Relaxed structures from a DFT study of these cases:
- an O vacancy with added F near the interface of Si4O5N2 on Si(001)
- an O vacancy near the interface of Si4O5N2 on Si(001)

They can include metastable forms and reference structures, such as a clean host or a free molecule. Learned potentials proposed many of the starting structures, and made any amorphous part.

A periodic cell (FH6N22O53Si154, charge -1), relaxed in r2SCAN:
236
Lattice="11.5491 0 0 0 11.5491 0 -0.5436 -0.5228 28.8671" pbc="T T T"
O 10.961 7.413 0.212
O 0.419 11.389 0.317
O 3.335 11.367 0.327
Si 10.327 11.463 0.506
Si 2.218 3.631 0.622
Si 9.348 3.945 0.637
O 5.196 6.088 0.599
Si 4.618 7.601 0.635
Si 4.98 11.314 0.614
Si 5.247 3.361 0.858
Si 9.502 7.523 1.022
Si 2.313 7.641 0.995
Si 1.875 11.397 1.115
Si 9.582 1.842 1.808
O 5.59 8.132 1.833
Si 1.8 5.582 2.004
Si 9.563 9.642 1.981
Si 5.506 1.51 2.134
Si 5.496 5.311 2.054
Si 1.849 1.884 2.2
Si 9.376 5.605 2.278
Si 5.556 9.721 2.284
Si 1.837 9.462 2.367
Si 7.601 1.759 3.26
Si 11.372 1.888 3.401
Si 11.419 5.603 3.432
Si 7.627 9.695 3.401
Si 3.649 5.599 3.496
Si 7.39 5.663 3.452
Si 11.358 9.485 3.51
Si 3.701 1.761 3.612
Si 3.703 9.595 3.729
Si 7.499 3.679 4.734
Si 7.496 7.657 4.726
Si 11.373 -0.076 4.775
Si 7.587 -0.028 4.822
Si 11.384 3.729 4.848
Si 11.362 7.53 4.816
Si 3.699 3.715 4.902
Si 3.698 7.542 4.869
Si 3.64 -0.071 5.034
Si 9.41 7.546 6.138
Si 1.669 -0.108 6.244
Si 5.653 -0.111 6.21
Si 9.483 -0.097 6.186
Si 1.746 3.692 6.226
Si 5.639 3.682 6.208
Si 9.418 3.71 6.155
Si 1.736 7.547 6.184
Si 5.633 7.571 6.188
Si 5.639 5.63 7.544
Si 9.413 5.633 7.533
Si 1.701 9.479 7.529
Si 5.603 9.492 7.546
Si 9.439 9.485 7.507
Si 1.714 1.782 7.598
Si 5.614 1.769 7.583
Si 9.45 1.796 7.562
Si 1.736 5.632 7.566
Si 3.664 1.73 8.904
Si 7.526 1.742 8.929
Si 11.356 1.763 8.948
Si 3.685 5.62 8.903
Si 7.523 5.616 8.939
Si 11.346 5.618 8.917
Si 3.635 9.48 8.863
Si 7.525 9.477 8.9
Si 11.349 9.472 8.897
Si 3.66 3.652 10.23
Si 3.64 7.575 10.245
Si -0.191 -0.183 10.303
Si 7.505 -0.181 10.31
Si -0.189 3.676 10.28
Si 7.503 3.659 10.26
Si -0.189 7.568 10.265
Si 7.513 7.563 10.27
Si 3.637 11.355 10.272
Si 5.539 -0.205 11.646
Si 1.757 3.615 11.613
Si 5.564 3.639 11.594
Si 9.419 3.605 11.597
Si 1.729 7.521 11.648
Si 5.56 7.62 11.598
Si 9.444 7.572 11.617
Si 9.436 -0.196 11.67
Si 1.743 11.331 11.678
Si 5.491 5.636 12.813
Si 9.455 5.57 12.822
Si 1.735 5.534 12.941
Si 1.728 1.707 13.037
Si 5.519 1.716 12.984
Si 9.42 1.716 13.035
Si 1.771 9.414 13.082
Si 5.583 9.477 13.102
Si 9.42 9.451 13.069
Si 7.468 5.696 13.994
Si -0.233 5.359 14.22
Si 7.436 1.669 14.329
Si 3.663 5.604 14.297
Si -0.199 1.638 14.411
Si 3.644 1.745 14.427
Si -0.19 9.352 14.405
Si 3.682 9.398 14.527
Si 7.521 9.566 14.506
Si 7.298 3.785 15.251
Si -0.177 7.27 15.509
Si 7.446 7.455 15.535
Si 3.575 3.733 15.737
Si 3.696 -0.164 15.82
Si -0.287 3.525 15.809
Si -0.211 11.259 15.803
Si 3.686 7.398 15.864
Si 7.562 -0.043 16.011
Si 9.033 3.714 16.718
Si 9.387 6.894 16.664
Si 5.598 4.354 16.772
Si 5.727 6.7 16.935
Si 1.633 6.787 16.915
Si 1.713 0.093 17.047
H 1.696 1.59 17.062
Si 1.665 4.278 17.068
Si 5.54 -0.098 17.318
Si 9.602 -0.068 17.416
N 9.242 5.27 17.396
O 8.263 2.606 17.734
O 1.345 7.756 18.216
O 5.334 10.051 18.214
O 9.23 10.134 18.238
O 6.039 3.87 18.313
N 9.586 7.513 18.255
N 5.609 1.268 18.452
O 1.928 3.598 18.548
O 6.223 6.817 18.499
O 10.185 0.939 18.605
Si 6.874 2.505 18.602
Si 9.629 5.932 18.914
Si 9.169 8.835 19.18
Si 1.814 -0.153 19.392
O 11.08 5.445 19.458
O 3.421 8.578 19.537
N 3.527 -0.182 19.646
Si 4.405 9.874 19.563
Si 1.82 8.267 19.671
Si 4.503 1.249 19.831
Si 7.065 6.96 19.885
N 7.646 8.598 19.913
N 1.008 1.369 19.963
Si 1.868 2.937 20.042
N 1.171 9.865 20.043
Si 10.845 1.145 20.101
O 7.402 2.272 20.103
N 8.459 5.875 20.141
O 10.235 8.851 20.392
N 3.438 2.45 20.59
O 1.386 6.998 20.657
O 7.535 -0.346 20.765
Si 0.415 5.646 20.819
O 5.369 9.676 20.844
O 10.144 2.33 20.95
H 6.086 6.729 20.947
O 10.623 -0.207 20.974
O 1.247 4.204 20.951
Si 6.984 9.699 21.03
Si -0.249 9.887 20.997
Si 7.05 1.144 21.241
N 5.367 1.135 21.358
Si 9.028 5.605 21.755
Si 3.892 1.597 22.131
N 10.761 5.879 22.058
H 2.946 0.482 22.224
O 8.698 4.09 22.224
Si 9.288 2.587 22.327
F 0.023 9.261 22.403
O 7.997 1.597 22.472
O 7.376 9.235 22.541
O 8.088 6.648 22.566
Si 7.261 7.813 23.316
O 5.67 7.463 23.368
O 10.227 2.371 23.612
O 4.012 2.154 23.657
Si 10.999 6.16 23.767
H 1.199 4.603 23.87
Si 1.1 -0.279 24.183
N 0.903 5.449 24.342
O 10.858 7.69 24.275
O 3.293 8.198 24.308
H 7.175 4.381 24.445
O 9.651 5.519 24.439
O 2.68 0.043 24.675
Si 4.745 7.592 24.693
N 7.871 7.802 24.913
Si 3.706 1.21 25.002
Si 10.529 1.787 25.105
N 0.929 9.652 25.053
O 0.241 0.812 25.173
N 7.173 5.026 25.222
Si 8.456 6.154 25.333
O 4.662 6.118 25.41
Si 11.014 8.885 25.378
O 9.824 9.989 25.408
O 5.098 0.528 25.476
Si 2.228 8.671 25.471
O 9.216 1.01 25.666
N 5.431 8.704 25.815
Si 1.409 5.682 25.984
Si 7.112 8.913 26.024
N 7.325 10.631 26.036
O 10.759 3.078 26.05
O 1.823 7.226 26.127
Si 8.958 -0.472 26.246
O 3.127 2.162 26.168
Si 5.801 5.245 26.205
O 2.568 4.668 26.496
O 3.005 9.461 26.645
Si 6.029 0.026 26.704
O 10.957 8.144 26.837
N 5.183 3.785 26.863
N 8.968 6.292 26.948
Si 3.479 3.454 27.073
N 0.078 5.436 27.06
Si 4.493 9.186 27.155
O 6.595 1.365 27.436
Si -0.383 3.816 27.41
O 6.368 6.142 27.446
Si 10.543 6.705 27.46
O 7.513 8.481 27.549
O 9.261 11.037 27.848
Si 7.705 6.904 27.947
N 5.143 10.62 27.882
Si 6.163 2.847 27.978
O 0.79 2.958 28.124
O 4.419 7.973 28.217
O 7.536 3.548 28.477
O 10.034 3.823 28.544
H 1.273 7.379 28.503
N 3.244 3.087 28.772

A periodic cell (FH6N22O53Si154, net moment 1 μB), relaxed in r2SCAN:
236
Lattice="11.5491 0 0 0 11.5491 0 -0.5436 -0.5228 28.8671" pbc="T T T"
O 10.96 7.351 0.186
O 0.427 11.374 0.317
O 3.339 11.351 0.319
Si 10.335 11.449 0.516
Si 9.354 3.9 0.619
O 5.203 6.066 0.603
Si 4.619 7.576 0.646
Si 4.982 11.294 0.625
Si 2.224 3.607 0.659
Si 5.246 3.335 0.877
Si 9.512 7.492 1.02
Si 2.314 7.619 1.001
Si 1.883 11.381 1.121
Si 9.586 1.819 1.82
O 5.588 8.112 1.842
Si 1.812 5.565 2.022
Si 9.578 9.616 1.976
Si 5.51 1.485 2.149
Si 5.51 5.291 2.061
Si 1.859 1.859 2.223
Si 9.409 5.569 2.261
Si 5.563 9.701 2.291
Si 1.847 9.446 2.371
Si 7.608 1.74 3.271
Si 11.378 1.875 3.413
Si 7.418 5.639 3.44
Si 11.433 5.589 3.443
Si 7.639 9.677 3.398
Si 3.667 5.587 3.506
Si 11.368 9.473 3.514
Si 3.711 1.744 3.631
Si 3.71 9.584 3.736
Si 7.51 3.667 4.737
Si 7.512 7.637 4.718
Si 7.597 -0.047 4.825
Si 11.372 7.521 4.821
Si 11.379 11.461 4.782
Si 3.71 3.705 4.912
Si 11.393 3.718 4.858
Si 3.709 7.532 4.875
Si 3.648 -0.086 5.048
Si 9.419 7.541 6.141
Si 9.49 -0.104 6.192
Si 1.756 3.687 6.234
Si 5.651 3.676 6.213
Si 9.426 3.704 6.162
Si 1.746 7.542 6.189
Si 5.647 7.562 6.186
Si 5.664 11.429 6.216
Si 1.675 -0.113 6.252
Si 5.648 5.627 7.548
Si 9.42 5.63 7.537
Si 1.708 9.476 7.534
Si 5.614 9.483 7.549
Si 9.446 9.48 7.511
Si 1.723 1.779 7.606
Si 5.625 1.765 7.586
Si 9.457 1.792 7.567
Si 1.744 5.63 7.573
Si 3.675 1.735 8.909
Si 7.533 1.745 8.934
Si 3.694 5.622 8.906
Si 7.53 5.619 8.943
Si 11.352 5.621 8.92
Si 3.644 9.483 8.865
Si 7.533 9.478 8.904
Si 11.355 9.474 8.901
Si 11.363 1.767 8.953
Si 3.67 3.658 10.238
Si 3.647 7.58 10.245
Si -0.186 -0.177 10.305
Si 3.645 -0.187 10.273
Si 7.511 -0.176 10.312
Si -0.186 3.68 10.284
Si 7.509 3.664 10.264
Si -0.186 7.572 10.267
Si 7.519 7.567 10.273
Si 5.546 -0.192 11.648
Si 1.761 3.627 11.617
Si 9.422 3.616 11.602
Si 5.574 3.653 11.604
Si 1.733 7.532 11.647
Si 5.566 7.633 11.6
Si 9.447 7.58 11.621
Si 1.749 -0.204 11.677
Si 9.441 -0.184 11.672
Si 9.457 5.581 12.827
Si 5.5 5.655 12.821
Si 1.735 5.549 12.942
Si 1.727 1.722 13.039
Si 5.528 1.727 12.992
Si 9.421 1.729 13.04
Si 1.777 9.428 13.075
Si 5.587 9.492 13.102
Si 9.423 9.464 13.067
Si 7.476 5.718 14.007
Si -0.234 5.378 14.224
Si 7.442 1.684 14.345
Si 3.664 5.627 14.294
Si -0.202 1.66 14.416
Si 3.646 1.766 14.423
Si -0.183 9.37 14.394
Si 3.683 9.418 14.522
Si 7.523 9.584 14.504
Si 7.291 3.806 15.258
Si -0.171 7.296 15.504
Si 7.457 7.485 15.546
Si 3.571 3.757 15.73
Si -0.215 -0.278 15.793
Si 3.697 -0.144 15.813
Si -0.296 3.549 15.818
Si 3.687 7.423 15.86
Si 7.563 -0.037 16.027
Si 9.022 3.759 16.728
Si 9.405 6.956 16.683
Si 5.584 4.384 16.771
Si 5.725 6.731 16.93
Si 1.635 6.814 16.911
Si 1.709 0.125 17.026
H 1.692 1.623 17.042
Si 1.664 4.306 17.061
Si 5.531 -0.081 17.319
Si 9.613 -0.057 17.418
N 9.237 5.324 17.391
O 8.244 2.663 17.755
O 1.332 7.78 18.214
O 5.313 10.073 18.22
O 6.004 3.9 18.319
N 9.636 7.56 18.288
O 9.321 10.185 18.337
O 10.19 1.033 18.537
N 5.592 1.291 18.451
O 1.944 3.635 18.544
O 6.213 6.861 18.497
Si 6.847 2.542 18.603
Si 9.637 5.963 18.909
Si 9.209 8.863 19.245
Si 1.793 -0.116 19.365
O 11.081 5.447 19.446
N 3.502 -0.16 19.649
O 3.388 8.611 19.552
Si 4.383 9.895 19.566
Si 1.786 8.303 19.667
Si 4.485 1.265 19.824
Si 7.062 6.993 19.875
N 7.66 8.625 19.925
Si 10.821 1.231 20.039
N 0.994 1.416 19.952
Si 1.869 2.973 20.031
N 1.131 9.908 20.026
O 7.355 2.299 20.111
N 8.455 5.907 20.123
O 10.229 8.873 20.526
N 3.427 2.468 20.596
O 1.349 7.041 20.664
O 7.513 -0.327 20.765
Si 0.41 5.664 20.803
O 5.355 9.682 20.84
O 10.573 -0.12 20.898
O 10.109 2.406 20.903
O 1.257 4.237 20.95
H 6.093 6.759 20.946
Si 6.969 9.717 21.032
Si -0.271 9.992 21
Si 7.013 1.156 21.235
N 5.332 1.123 21.364
Si 9.015 5.635 21.73
N 10.75 5.871 22.039
Si 3.862 1.605 22.122
H 2.88 0.519 22.245
O 8.631 4.136 22.207
Si 9.23 2.64 22.27
O 7.969 1.622 22.455
F 0.094 9.744 22.506
O 8.109 6.687 22.561
O 7.352 9.261 22.552
Si 7.269 7.833 23.315
O 5.685 7.447 23.376
O 10.159 2.453 23.569
O 4.014 2.134 23.662
Si 11.009 6.166 23.731
H 1.214 4.618 23.812
O 10.933 7.739 24.147
N 0.902 5.437 24.318
O 3.286 8.128 24.321
H 7.12 4.436 24.365
O 9.676 5.565 24.456
O 2.663 0.063 24.704
O 0.13 0.688 24.689
Si 4.76 7.551 24.697
N 7.893 7.803 24.913
Si 3.754 1.214 25.012
Si 10.502 1.755 24.981
N 7.164 5.008 25.197
N 0.946 9.588 25.166
Si 8.44 6.141 25.331
Si 1.232 -0.27 25.429
O 4.656 6.078 25.406
Si 10.986 8.828 25.354
O 9.854 9.98 25.429
O 5.123 0.493 25.463
Si 2.251 8.553 25.509
O 9.243 0.983 25.643
N 5.437 8.674 25.816
O 10.957 2.92 25.994
Si 1.389 5.602 25.972
Si 7.119 8.887 26.034
N 7.336 10.606 26.045
O 3.146 2.112 26.2
Si 5.799 5.211 26.202
O 1.821 7.14 26.165
Si 8.962 11.061 26.255
O 2.553 4.595 26.474
O 3.02 9.408 26.643
Si 6.042 0.002 26.714
O 10.915 8.018 26.761
N 5.181 3.752 26.864
N 0.052 5.339 27.032
N 8.929 6.223 26.954
Si 3.483 3.424 27.099
Si 4.516 9.154 27.169
O 6.603 1.347 27.434
Si -0.359 3.706 27.378
O 6.35 6.115 27.441
Si 10.514 6.601 27.443
O 7.514 8.445 27.555
O 9.279 11.043 27.848
N 5.144 10.599 27.881
Si 6.152 2.82 27.995
Si 7.689 6.864 27.96
O 0.796 2.9 28.165
O 4.429 7.945 28.225
O 9.976 3.674 28.413
O 7.5 3.542 28.519
H 1.26 7.343 28.51
N 3.243 3.072 28.791

A periodic cell (FH6N22O53Si154, net moment 1 μB), relaxed in r2SCAN:
236
Lattice="11.5491 0 0 0 11.5491 0 -0.5436 -0.5228 28.8671" pbc="T T T"
O 10.946 7.462 0.166
O 0.42 11.377 0.303
O 3.325 11.352 0.311
Si 10.327 11.449 0.5
Si 2.212 3.623 0.622
Si 9.342 3.937 0.636
O 5.176 6.082 0.584
Si 4.597 7.595 0.624
Si 4.968 11.307 0.617
Si 5.244 3.359 0.859
Si 9.5 7.528 1.014
Si 2.297 7.634 1.001
Si 1.871 11.385 1.117
Si 9.577 1.831 1.798
O 5.6 8.134 1.79
Si 5.491 5.313 2.046
Si 1.792 5.571 2.004
Si 9.557 9.638 1.985
Si 5.499 1.505 2.129
Si 1.844 1.874 2.197
Si 9.38 5.604 2.267
Si 5.552 9.711 2.278
Si 1.83 9.455 2.373
Si 7.597 1.748 3.256
Si 11.366 1.877 3.397
Si 11.415 5.591 3.434
Si 7.39 5.66 3.441
Si 7.619 9.688 3.402
Si 3.646 5.59 3.493
Si 11.352 9.476 3.515
Si 3.696 1.751 3.61
Si 3.701 9.581 3.727
Si 7.497 3.674 4.724
Si 7.492 7.647 4.724
Si 11.367 -0.084 4.776
Si 7.582 -0.035 4.821
Si 11.378 3.716 4.847
Si 11.358 7.519 4.817
Si 3.696 3.706 4.899
Si 3.694 7.53 4.869
Si 3.638 -0.083 5.03
Si 9.405 7.536 6.138
Si 9.478 -0.106 6.186
Si 1.742 3.68 6.224
Si 5.638 3.672 6.202
Si 9.412 3.7 6.153
Si 1.733 7.535 6.185
Si 5.629 7.559 6.188
Si 1.667 11.431 6.241
Si 5.648 11.43 6.21
Si 5.636 5.618 7.543
Si 9.408 5.621 7.534
Si 1.697 9.47 7.527
Si 5.599 9.481 7.545
Si 9.434 9.475 7.506
Si 1.712 1.771 7.598
Si 5.612 1.761 7.582
Si 9.444 1.786 7.562
Si 1.733 5.62 7.566
Si 3.663 1.721 8.904
Si 7.521 1.732 8.931
Si 11.353 1.752 8.947
Si 3.682 5.607 8.902
Si 7.519 5.603 8.94
Si 11.342 5.606 8.916
Si 3.632 9.47 8.861
Si 7.521 9.465 8.9
Si 11.345 9.461 8.896
Si 3.659 3.64 10.234
Si 3.637 7.564 10.241
Si 7.499 3.647 10.264
Si -0.194 3.663 10.281
Si -0.194 7.556 10.263
Si 7.508 7.551 10.27
Si 3.634 11.345 10.271
Si -0.194 11.355 10.302
Si 7.5 11.357 10.31
Si 1.754 3.604 11.614
Si 5.562 3.626 11.602
Si 9.415 3.592 11.601
Si 1.725 7.509 11.645
Si 5.555 7.608 11.599
Si 9.439 7.558 11.617
Si 5.535 11.332 11.648
Si 9.433 -0.208 11.67
Si 1.74 11.32 11.677
Si 5.487 5.627 12.818
Si 9.451 5.558 12.824
Si 1.73 5.524 12.94
Si 1.724 1.695 13.037
Si 5.518 1.699 12.993
Si 9.417 1.702 13.039
Si 1.77 9.401 13.078
Si 9.418 9.437 13.067
Si 5.579 9.464 13.103
Si 7.465 5.685 13.998
Si -0.237 5.348 14.221
Si 7.436 1.648 14.34
Si 3.656 5.595 14.299
Si -0.201 1.624 14.413
Si 3.637 1.732 14.431
Si -0.19 9.337 14.4
Si 3.678 9.385 14.527
Si 7.519 9.55 14.504
Si 7.287 3.771 15.251
Si -0.177 7.259 15.511
Si 7.447 7.445 15.541
Si 3.566 3.722 15.737
Si 3.689 -0.179 15.825
Si -0.295 3.513 15.809
Si -0.208 11.239 15.799
Si 3.68 7.387 15.868
Si 7.567 -0.073 16.024
Si 9.023 3.707 16.715
Si 9.391 6.894 16.673
Si 5.587 4.344 16.771
Si 5.722 6.691 16.934
Si 1.628 6.777 16.925
Si 1.708 0.062 17.058
H 1.69 1.56 17.088
Si 1.655 4.263 17.069
Si 5.537 -0.122 17.317
Si 9.618 -0.095 17.421
N 9.232 5.264 17.392
O 8.248 2.602 17.731
O 1.334 7.739 18.232
O 5.321 10.031 18.217
O 6.019 3.855 18.315
N 9.611 7.499 18.272
O 9.321 10.127 18.306
N 5.606 1.247 18.454
O 1.913 3.574 18.548
O 6.217 6.812 18.5
O 10.192 0.978 18.557
Si 6.862 2.496 18.598
Si 9.631 5.911 18.91
Si 9.216 8.812 19.223
Si 1.8 -0.188 19.41
O 11.08 5.404 19.447
O 3.409 8.558 19.554
Si 4.397 9.85 19.567
N 3.518 -0.205 19.662
Si 1.805 8.251 19.688
Si 4.498 1.224 19.823
Si 7.069 6.955 19.875
N 7.665 8.588 19.91
N 1.001 1.342 19.979
Si 1.86 2.91 20.036
Si 10.83 1.131 20.066
O 7.394 2.27 20.102
N 8.456 5.855 20.137
N 1.156 9.839 20.087
O 10.251 8.766 20.479
N 3.434 2.432 20.585
O 1.383 6.968 20.67
O 7.527 -0.354 20.752
Si 0.416 5.614 20.8
O 5.373 9.651 20.842
O 10.556 -0.24 20.881
O 10.144 2.318 20.938
H 6.101 6.731 20.95
O 1.247 4.176 20.956
Si 6.988 9.688 21.015
Si -0.269 9.864 21.093
Si 7.048 1.133 21.229
N 5.366 1.122 21.358
Si 9.025 5.588 21.742
N 10.76 5.847 22.037
Si 3.903 1.606 22.114
H 2.974 0.487 22.244
Si 9.285 2.57 22.306
O 8.706 4.08 22.252
O 7.997 1.582 22.466
O 7.387 9.232 22.532
O 8.104 6.631 22.58
F 0.811 -0.177 22.962
Si 7.276 7.812 23.302
O 5.683 7.457 23.362
O 4.026 2.17 23.648
O 10.235 2.326 23.595
Si 11.012 6.196 23.713
H 1.293 4.73 23.79
O 10.898 7.794 24.058
N 0.908 5.495 24.328
O 3.284 8.164 24.293
H 7.141 4.44 24.373
Si 1.14 -0.304 24.516
O 9.701 5.602 24.477
O 2.681 0.095 24.669
Si 4.751 7.571 24.677
N 7.883 7.814 24.909
Si 3.745 1.26 25
N 0.929 9.634 25.031
Si 10.472 1.805 25.107
O 0.186 0.794 25.202
N 7.174 5.023 25.198
Si 8.445 6.161 25.333
Si 10.96 8.872 25.277
O 9.841 10.039 25.341
O 4.657 6.096 25.385
O 5.093 0.518 25.472
Si 2.244 8.627 25.466
O 9.184 1.014 25.676
N 5.414 8.691 25.803
O 10.757 3.074 26.044
Si 1.395 5.675 25.98
Si 7.094 8.898 26.023
N 7.315 10.617 26.03
O 1.801 7.228 26.146
O 3.113 2.172 26.159
Si 5.799 5.23 26.189
Si 8.941 11.068 26.239
O 2.562 4.67 26.486
O 2.998 9.486 26.597
Si 6.024 0.015 26.711
O 10.903 8.083 26.692
N 5.18 3.77 26.847
N 0.063 5.426 27.046
N 8.931 6.263 26.955
Si 3.475 3.463 27.08
Si 4.479 9.181 27.146
O 6.589 1.356 27.431
Si -0.385 3.809 27.413
O 6.344 6.133 27.432
Si 10.509 6.684 27.428
O 7.49 8.466 27.546
O 9.281 10.995 27.823
N 5.13 10.608 27.873
Si 6.159 2.84 27.978
Si 7.678 6.888 27.957
O 0.794 2.949 28.108
O 4.358 7.959 28.185
O 7.537 3.54 28.462
O 10.03 3.813 28.539
H 1.256 7.371 28.507
N 3.239 3.084 28.767

A periodic cell (FH6N22O53Si154, charge -1), relaxed in r2SCAN:
236
Lattice="11.5491 0 0 0 11.5491 0 -0.5436 -0.5228 28.8671" pbc="T T T"
O 10.946 7.362 0.179
O 0.455 11.363 0.237
O 3.327 11.344 0.274
Si 10.363 11.445 0.517
Si 9.333 3.885 0.629
O 5.175 6.051 0.579
Si 4.593 7.561 0.632
Si 4.965 11.291 0.641
Si 2.218 3.593 0.671
Si 5.237 3.322 0.883
Si 9.501 7.495 1.042
Si 2.299 7.608 1.019
Si 1.881 11.371 1.109
Si 9.581 1.803 1.808
O 5.614 8.121 1.764
Si 5.498 5.284 2.05
Si 1.797 5.548 2.024
Si 9.575 9.627 1.976
Si 5.507 1.474 2.146
Si 1.849 1.846 2.216
Si 9.395 5.558 2.261
Si 5.566 9.691 2.279
Si 1.84 9.446 2.375
Si 7.605 1.738 3.254
Si 11.37 1.861 3.405
Si 7.401 5.637 3.435
Si 11.419 5.581 3.442
Si 7.636 9.671 3.394
Si 3.659 5.576 3.5
Si 11.362 9.469 3.519
Si 3.704 1.739 3.622
Si 3.715 9.57 3.727
Si 7.492 3.661 4.736
Si 7.51 7.631 4.725
Si 7.597 -0.049 4.82
Si 11.362 7.513 4.828
Si 11.377 11.455 4.79
Si 3.699 3.697 4.91
Si 11.38 3.708 4.855
Si 3.7 7.522 4.879
Si 3.654 11.452 5.04
Si 9.414 7.533 6.15
Si 9.486 -0.113 6.195
Si 1.744 3.683 6.232
Si 5.641 3.679 6.215
Si 9.413 3.699 6.157
Si 1.739 7.537 6.194
Si 5.642 7.557 6.188
Si 5.665 11.425 6.216
Si 1.681 11.425 6.25
Si 5.634 5.623 7.546
Si 9.42 5.621 7.534
Si 1.709 9.468 7.537
Si 5.61 9.482 7.545
Si 9.44 9.475 7.509
Si 1.722 1.775 7.599
Si 5.618 1.765 7.582
Si 9.45 1.789 7.56
Si 1.736 5.622 7.57
Si 3.671 1.733 8.909
Si 7.528 1.744 8.93
Si 11.358 1.762 8.946
Si 3.685 5.622 8.912
Si 7.525 5.616 8.937
Si 11.348 5.614 8.922
Si 3.644 9.477 8.873
Si 7.529 9.476 8.904
Si 11.35 9.471 8.902
Si 3.667 3.656 10.243
Si -0.193 -0.177 10.306
Si 7.505 -0.178 10.312
Si -0.182 3.675 10.287
Si 7.505 3.662 10.262
Si -0.189 7.568 10.268
Si 3.643 7.574 10.258
Si 7.516 7.564 10.272
Si 3.642 11.361 10.278
Si 5.544 -0.192 11.648
Si 1.76 3.622 11.62
Si 9.421 3.613 11.6
Si 5.574 3.653 11.604
Si 1.731 7.53 11.643
Si 5.568 7.628 11.599
Si 9.445 7.581 11.615
Si 1.743 -0.202 11.675
Si 9.436 -0.183 11.671
Si 9.458 5.582 12.822
Si 5.506 5.653 12.823
Si 1.735 5.551 12.941
Si 1.728 1.72 13.044
Si 5.527 1.726 12.991
Si 9.417 1.728 13.042
Si 1.776 9.428 13.064
Si 5.587 9.492 13.098
Si 9.419 9.463 13.065
Si 7.48 5.717 14.016
Si -0.234 5.386 14.227
Si 3.666 5.631 14.296
Si -0.205 1.666 14.421
Si 7.441 1.687 14.353
Si 3.65 1.771 14.427
Si -0.181 9.371 14.388
Si 3.68 9.418 14.518
Si 7.523 9.579 14.508
Si 7.288 3.808 15.272
Si -0.171 7.306 15.507
Si 7.457 7.485 15.557
Si 3.574 3.759 15.733
Si -0.22 -0.28 15.789
Si 3.706 -0.142 15.81
Si -0.292 3.562 15.817
Si 3.686 7.43 15.861
Si 7.572 -0.049 16.025
Si 9.03 3.77 16.726
Si 9.41 6.976 16.689
Si 5.584 4.389 16.78
Si 5.723 6.728 16.929
Si 1.638 6.817 16.9
Si 1.711 0.136 17.01
Si 1.664 4.326 17.042
H 1.683 1.631 17.071
Si 5.545 -0.086 17.307
Si 9.62 -0.059 17.411
N 9.236 5.338 17.4
O 8.263 2.684 17.784
O 1.333 7.782 18.222
O 5.325 10.081 18.242
O 6.001 3.902 18.34
N 9.654 7.569 18.317
O 9.359 10.208 18.392
O 10.202 1.049 18.529
N 5.612 1.288 18.459
O 1.942 3.663 18.546
O 6.208 6.874 18.509
Si 6.859 2.553 18.603
Si 9.641 5.964 18.908
Si 1.803 -0.101 19.34
Si 9.229 8.871 19.268
O 11.081 5.439 19.457
O 3.386 8.623 19.581
Si 4.389 9.903 19.573
N 3.507 -0.15 19.669
Si 1.784 8.311 19.662
Si 4.5 1.269 19.808
Si 7.067 6.996 19.87
N 7.677 8.626 19.944
Si 10.834 1.258 20.014
N 1.008 1.435 19.957
Si 1.88 2.994 20.016
N 1.134 9.923 20.031
O 7.36 2.306 20.123
N 8.458 5.902 20.131
N 3.443 2.488 20.585
O 10.232 8.898 20.585
O 1.344 7.057 20.68
O 7.517 -0.327 20.786
Si 0.418 5.669 20.796
O 10.576 -0.08 20.901
O 10.123 2.432 20.892
O 5.357 9.686 20.856
O 1.279 4.252 20.965
H 6.114 6.765 20.958
Si 6.971 9.715 21.037
Si -0.264 10.036 20.99
Si 7.019 1.16 21.233
N 5.337 1.13 21.371
Si 9.019 5.632 21.725
N 10.754 5.863 22.039
Si 3.871 1.637 22.092
H 2.867 0.568 22.229
O 8.652 4.136 22.241
Si 9.24 2.636 22.252
O 7.982 1.623 22.458
F 0.137 9.898 22.529
O 8.123 6.675 22.582
O 7.351 9.258 22.564
Si 7.273 7.826 23.313
O 5.687 7.433 23.374
O 10.194 2.397 23.545
O 4.012 2.15 23.65
H 1.39 4.818 23.718
Si 11.002 6.16 23.719
O 10.911 7.759 24.09
H 7.109 4.453 24.338
N 0.895 5.455 24.328
O 3.274 8.094 24.319
O 9.692 5.574 24.484
O 2.69 0.049 24.62
Si 4.765 7.528 24.695
O 0.14 0.699 24.818
Si 1.219 -0.42 24.858
N 7.891 7.801 24.916
Si 3.784 1.242 24.995
Si 10.449 1.787 25.002
N 0.935 9.542 25.143
N 7.16 4.998 25.187
Si 8.431 6.133 25.341
Si 10.919 8.791 25.332
O 5.101 0.456 25.447
O 4.652 6.054 25.391
O 9.866 10.003 25.391
Si 2.275 8.504 25.535
O 9.221 0.965 25.621
N 5.416 8.665 25.806
O 10.929 2.926 26.002
Si 1.379 5.582 25.985
Si 7.097 8.868 26.039
N 7.325 10.588 26.035
O 3.107 2.078 26.177
Si 5.793 5.184 26.201
O 1.822 7.126 26.205
Si 8.943 11.046 26.262
O 2.545 4.565 26.443
O 3.009 9.445 26.603
Si 6.029 -0.02 26.719
O 10.908 7.999 26.727
N 5.166 3.719 26.834
N 0.038 5.332 27.024
N 8.914 6.223 26.958
Si 3.47 3.397 27.101
Si 4.5 9.148 27.172
O 6.594 1.336 27.395
Si -0.368 3.704 27.404
O 6.342 6.097 27.428
Si 10.496 6.588 27.453
O 7.485 8.429 27.554
O 9.295 11.023 27.829
N 5.133 10.585 27.872
Si 6.141 2.801 28
Si 7.672 6.849 27.984
O 0.803 2.891 28.144
O 4.355 7.905 28.166
O 9.962 3.676 28.414
O 7.504 3.523 28.474
H 1.244 7.339 28.527
N 3.236 3.044 28.772
